[r2SCAN+U] Mn3Fe4V6O24 in P-1: average Mn Bader charge = 1.61 e, average Fe Bader charge = 2.00 e, average V Bader charge = 2.30 e, average O Bader charge = -1.11 e